Within r²SCAN+U, Co2Cu4YCaSr4O14 (C2/m, no. 12) is found to have a net spin moment of 0.3 μB per atom.

Within r²SCAN+rVV10, C2H7CeO8S (P-1) is found to have a net spin moment of 0.1 μB per atom.

Mn5CaCl12 (C2/m, no. 12) was studied in r²SCAN+U+rVV10, where its net spin moment equals 0.3 μB per atom.

Within r²SCAN+rVV10, Cs2NbI2Br4 (I4/mmm) is found to have a net spin moment of 0.1 μB per atom.

Within r2SCAN, Sc3As2 (P4/m, no. 83) is found to have a net spin moment of 0.2 μB per atom.

La3FeAl3Ge2 (P-62m) was studied in r2SCAN, where its net spin moment equals 0.0 μB per atom.

Within r2SCAN, TiHf2S4 (C2/m, no. 12) is found to have a net spin moment of 0.0 μB per atom.

Within r2SCAN, Sr4La2MgRu2O12 (P4/nmm) is found to have a net spin moment of 0.2 μB per atom.

Within r2SCAN, Al5FeLa (P4/mmm, no. 123) is found to have a net spin moment of 0.0 μB per atom.

Ir3Rh3Mn2 (Pmmm, no. 47) was studied in r2SCAN, where its net spin moment equals 0.0 μB per atom.

CrLi3O4 (Pc, no. 7) was studied in r²SCAN+U, where its net spin moment equals 0.1 μB per atom.

PuIn2FeO8 (Cmmm, no. 65) was studied in r²SCAN+U, where its net spin moment equals 0.0 μB per atom.

V4PtS8 (P63/mmc, no. 194) was studied in r2SCAN, where its net spin moment equals 0.0 μB per atom.

Within r2SCAN, Fe5MoTi2B2 (P4/mbm, no. 127) is found to have a net spin moment of 0.0 μB per atom.

Within r2SCAN, MnPd5Sn3 (P63/mcm) is found to have a net spin moment of 0.5 μB per atom.

Within r²SCAN+U, NbCoSr3O7 (Aea2, no. 41) is found to have a net spin moment of 0.0 μB per atom.

Al2Ga2Ba3 (Immm, no. 71) was studied in r2SCAN, where its net spin moment equals 0.0 μB per atom.

Within r2SCAN, SnVTa2 (Ama2, no. 40) is found to have a net spin moment of 0.0 μB per atom.

MnPd4Ag3 (I4/mmm) was studied in r2SCAN, where its net spin moment equals 0.6 μB per atom.

Within r²SCAN+U, CeKRb2Cl6 (P21/c, no. 14) is found to have a net spin moment of 0.1 μB per atom.

Within r²SCAN+U, attakolite (CaMnAl4SiO20P3H5) is found to have a net spin moment of 0.0 μB per atom.

Within r2SCAN, RuAgLiCl6 (P-31c, no. 163) is found to have a net spin moment of 0.0 μB per atom.

Within r2SCAN, NpTh3N6 (R-3, no. 148) is found to have a net spin moment of 0.0 μB per atom.

Fe5Hf2B4 (Fmmm, no. 69) was studied in r2SCAN, where its net spin moment equals 0.3 μB per atom.

Within r²SCAN+rVV10, VO12S3 (P-1, no. 2) is found to have a net spin moment of 0.1 μB per atom.

Li2Cs3F6 (I4/mmm, no. 139) was studied in r2SCAN, where its net spin moment equals 0.1 μB per atom.

Within r²SCAN+rVV10, C14H11GdN2O11 (P-1, no. 2) is found to have a net spin moment of 0.0 μB per atom.

Zn2Rh3V (P4/mmm, no. 123) was studied in r2SCAN, where its net spin moment equals 0.0 μB per atom.

RaCo2(PO4)2·H2O (C2) was studied in r²SCAN+U, where its net spin moment equals 0.0 μB per atom.

CuLi2K3F9 (P-3m1, no. 164) was studied in r2SCAN, where its net spin moment equals 0.1 μB per atom.

Within r2SCAN, Al2VTi2 (Amm2, no. 38) is found to have a net spin moment of 0.0 μB per atom.

Within r2SCAN, TiZr2Sc (Pmmn, no. 59) is found to have a net spin moment of 0.0 μB per atom.